Crystal; System; Theory; Remark; Energy relative to the wurtzite phase [meV per formula unit]
zinc blende Al0.67Sc0.33N with Zn on 2.08% of the cation sites and Si on 2.08% of the cation sites; stress-free, one quasi-random Al30Sc16SiZnN48 cell; r²SCAN+rVV10; not checked against measurements; 100.2
rs-GaN with 16.7 cation% Cr; relaxed lattice parameters and positions (zero stress), one Ga40Cr8N48 SQS, no configurational averaging; HSE06 on r²SCAN+rVV10 geometries; "the same calculation in r2SCAN+rVV10 missed its lab check; an electronic state is unsure"; 544.2
rock salt GaN with Be on 16.7% of the cation sites and Zr on 16.7% of the cation sites; stress-free, one quasi-random Ga32Be8Zr8N48 cell; HSE06 on r²SCAN+rVV10 geometries; the same calculation in r2SCAN+rVV10 missed its lab check; 584.4
zinc blende AlN co-doped with 12.5% In and 12.5% Gd on the cation sites; relaxed lattice parameters and positions (zero stress), one Al36In6Gd6N48 SQS, no configurational averaging; PBEsol; not checked against measurements; 49.5